Formula	System	Method	Remark	Transition level above valence band of amorphous Al2O3 (+4/+2) [eV]
complex of one oxygen vacancy and 2 hydrogen atoms near the a-Al$_2$O$_3$/a-SiO$_2$ interface	1.7 Å into the amorphous SiO2 from interface 1	TASK	one site in one model; the passivant doesn't stay bonded at the defect; includes a wider rearrangement of the stack; an unsure charge correction; the same calculation in HSE06 missed its lab check	0.71